Calculated properties

Within GGA-PBEsol, Co3Ni4Sn4 in P3m1 is found to have a formation energy from the elements of -0.08 eV/atom. Hg4MgSeTe4 in I-4, no. 82 was studied in GGA-PBE, where its formation energy from the elements equals -0.33 eV/atom. Sc2In2YN5 in Imm2, no. 44 was studied in SevenNet-0 (machine-learned potential), where its formation energy from the elements equals -1.03 eV/atom. Mg3SnSe2Te2 in Pmmm was studied in MS2, where its formation energy from the elements equals -0.84 eV/atom.